With DD-RSH-CAM with spin-orbit coupling, we obtain for BaGeSi [P3m1] a calculated band gap of 0.69 eV.
Calculations on MgHgCd [I4mm] with r²SCAN+rVV10 yield a calculated band gap of 0.00 eV.
Calculations on TiSnSi₂Se₆ [P3̄1c] with HSE yield a calculated band gap of 1.08 eV.
With HSE, we obtain for Cs4AgCdSnSb [Cm] a calculated band gap of 0.87 eV.
With HSE, we obtain for MgBe₂O₃ [Pnma] a calculated band gap of 7.25 eV.
Calculations on Lu₅Pb₃Ge [C2/m] with r²SCAN yield a calculated band gap of 0.00 eV.
Calculations on Sn₃GeO₈ [Immm] with evGW0 yield a calculated band gap of 3.56 eV.
With HSE, we obtain for Sr₃Sn₄S₅ [R3̄m] a calculated band gap of 0.75 eV.
Calculations on ZrWRe2N6 [C2] with r²SCAN yield a calculated band gap of 0.10 eV.
Calculations on barium tritelluride [P4̄2₁m] with HSE yield a calculated band gap of 1.50 eV.
With HSE, we obtain for Ga₃AlN₄ [P6₃mc] a calculated band gap of 3.81 eV. Experimentally, Al0.25Ga0.75N (alloy) has an optical gap of 4.2 eV (film, nanostructure, 10 K, approximate absorption edge, waveguide layer in GaN quantum dot heterostructure, photoluminescence excitation).
With HSE, we obtain for Ga8Te7Se5 [Pm] a calculated band gap of 1.67 eV.
Calculations on LaInSe₂ [Fd3̄m] with HSE yield a calculated band gap of 1.31 eV.
With r²SCAN, we obtain for Sc₅S₄Cl₂ [P3m1] a calculated band gap of 0.00 eV.
Calculations on gallium(III) telluride [Imm2] with r²SCAN+rVV10 yield a calculated band gap of 0.52 eV. Measurements on Ga2Te3 (F-43m) find a band gap of 1.1 eV (298 K).
Calculations on CuWTe₂Cl [P3m1] with HSE06+D3 yield a calculated band gap of 1.43 eV.